Simulation summary

With LDA, we obtain for CuO (space group P42/mmc) (+1.5% biaxial strain in the (001) plane, other dimensions held) a mean nearest-neighbour (NN) spacing of 1.925 angstrom, a shortest Cu nearest-neighbour distance of 1.925 angstrom and a d_max from Cu to its first coordination shell of 1.925 angstrom.

With PBEsol, we obtain for HGaO₂ (space group Pmn2₁) (on the lattice of HInO2) a mean nearest-neighbour (NN) spacing of 1.453 angstrom and a mean bond length between the Ga site and its 6 nearest neighbours of 2.162 angstrom.

Calculations on AlInGa₄As₆ (space group Cm) (+3.6% biaxial strain in the (001) plane, other dimensions held) with PBEsol yield a mean nearest-neighbour (NN) spacing of 2.503 angstrom, a shortest Al nearest-neighbour distance of 2.478 angstrom and a d_max from Al to its first coordination shell of 2.555 angstrom.

With PBE, we obtain for MnPd₂Sb (space group Fm3̄m) (on the lattice of MnCo2Sb) a mean nearest-neighbour (NN) spacing of 2.606 angstrom and a mean bond length between the Pd site and its 8 nearest neighbours of 2.606 angstrom.